DFT results

According to optB88-vdW//rev-vdW-DF2, the bond-breaking step that turns adsorbed Hf(NH2)I2 into adsorbed Hf(NH2)I plus iodine adatom on Hf/N-terminated HfN(100) (remark: the same calculation in rev-vdW-DF2 missed its lab check) has an activation barrier relative to the adsorbed reactant of 0.05 eV. According to r²SCAN+rVV10//rev-vdW-DF2, the reaction MoCp(CO)(NO)* → MoCp(NO)* + CO* on Mo(110) (remark: the same calculation in rev-vdW-DF2 missed its lab check) has an activation barrier relative to the adsorbed reactant of 1.02 eV. According to RPBE//rev-vdW-DF2, CF3C(O)O(a) → CF3CO(a) + O(a) on the Ru(0001) facet has an activation barrier relative to the adsorbed reactant of 1.11 eV. According to RPBE//rev-vdW-DF2, the reaction SiN(CH3)2* → N(CH3)2* + Si* on Si-terminated hexagonal MoSi2(10-11) has an activation barrier relative to the adsorbed reactant of 0.96 eV. According to RPBE//rev-vdW-DF2, AlH(acac)* → AlH* + acac* on Rh(111) (acac: acetylacetonate) has an activation barrier relative to the adsorbed reactant of 2.65 eV. According to RPBE//rev-vdW-DF2, the fragmentation of a C6 chain adsorbed on Al/Sc-terminated Al3Sc(111) into surface-bound CCCC and C2 (chain-C6: a chain of bare carbon atoms) has an activation barrier relative to the adsorbed reactant of 1.54 eV. At the r²SCAN+rVV10//rev-vdW-DF2 level, SiBrI2* dissociation into SiBrI* and I* on the Si-terminated C49-TiSi2(021) surface (a < c < b) (remark: the same calculation in rev-vdW-DF2 missed its lab check; the surface itself rearranges; an adsorbate has partly split; further bonds break past the saddle) shows an activation barrier relative to the adsorbed reactant of 0.12 eV. At the rev-vdW-DF2 level, CH3C(O)NC(ads) → CH3CO(ads) + CN(ads) on Cu(111) (remark: this method missed its lab check) shows an activation barrier relative to the adsorbed reactant of 1.19 eV. According to RPBE//rev-vdW-DF2, the bond-breaking step NH3* → NH2* + hydrogen adatom on iridium (111) with a preadsorbed NH density of 5.8 nm⁻² (1.03 nm² cell) has an activation barrier relative to the adsorbed reactant of 1.09 eV, an activation energy of the reverse reaction from the separately adsorbed products of 0.64 eV, an ETS − E(gas-phase reactant) of 1.05 eV and a change in apparent activation energy relative to the clean surface, both measured from the gas phase of 0.41 eV. At the r²SCAN+rVV10//rev-vdW-DF2 level, the dissociation of adsorbed SiClN(C(CH3)(NCH(CH3)2))(CH(CH3)2) into adsorbed iPr-amd and adsorbed SiCl on Ni/Si-terminated NiSi(111) (iPr-amd: N,N'-diisopropylacetamidinate) (remark: the same calculation in rev-vdW-DF2 missed its lab check; the surface itself rearranges) shows an activation barrier relative to the adsorbed reactant of 0.92 eV. According to RPBE//rev-vdW-DF2, the bond-breaking step that turns adsorbed Al(C2H5)2F into adsorbed Al(C2H5)2 plus fluorine adatom on Al/Ir-terminated IrAl(110) has an activation barrier relative to the adsorbed reactant of 0.81 eV and an ETS − E(gas-phase reactant) of -0.16 eV. At the r²SCAN+rVV10//rev-vdW-DF2 level, the reaction SiN(C(CH3)(NCH3))(CH3)* → Me-amd* + Si* on Si-terminated MnP-type RhSi(011) (axes b < a < c) (Me-amd: N,N'-dimethylacetamidinate) (remark: the same calculation in rev-vdW-DF2 missed its lab check) shows an activation barrier relative to the adsorbed reactant of 1.01 eV. According to optB88-vdW//rev-vdW-DF2, the bond-breaking step that turns adsorbed SiHI2 into adsorbed SiHI plus iodine adatom on Co/Si-terminated CoSi(100) (remark: the same calculation in rev-vdW-DF2 missed its lab check) has an activation barrier relative to the adsorbed reactant of 0.05 eV. According to optB88-vdW//rev-vdW-DF2, dissociation of adsorbed AlF3 into adsorbed AlF2 and an adsorbed F atom on Al-terminated γ-TiAl(110) (remark: the same calculation in rev-vdW-DF2 missed its lab check) has an activation barrier relative to the adsorbed reactant of 0.72 eV and an ETS − E(gas-phase reactant) of -1.49 eV. At the rev-vdW-DF2 level, the reaction cyclo[CCCHCHCH]* → CHCHCHCC* on Al-terminated θ-CuAl2(001) (remark: this method missed its lab check; the surface itself rearranges) shows an activation barrier relative to the adsorbed reactant of 1.67 eV. At the r²SCAN+rVV10//rev-vdW-DF2 level, the bond-breaking step that turns adsorbed PH2 into adsorbed PH plus hydrogen adatom on Al/Ni-terminated NiAl(110) (remark: the same calculation in rev-vdW-DF2 missed its lab check) shows an activation barrier relative to the adsorbed reactant of 0.29 eV. At the rev-vdW-DF2 level, the reaction Ir(CH3NC(CH2)NCH3)* → Ir* + CH3NC(CH2)NCH3* on Si-terminated IrSi(011) (axes b < a < c) (remark: this method missed its lab check) shows an activation barrier relative to the adsorbed reactant of 1.20 eV. At the RPBE//rev-vdW-DF2 level, the dissociation of adsorbed AlH2(N(CH3)2) into adsorbed AlH2 and adsorbed N(CH3)2 on Al-terminated Al3Ta(110) shows an activation barrier relative to the adsorbed reactant of 0.93 eV and an ETS − E(gas-phase reactant) of -0.64 eV. At the RPBE//rev-vdW-DF2 level, the surface step [AlH(Me-amd)]_ads → [AlH]_ads + [Me-amd]_ads on the Al/Co-terminated (110) facet of CoAl (Me-amd: N,N'-dimethylacetamidinate) shows an activation barrier relative to the adsorbed reactant of 1.89 eV.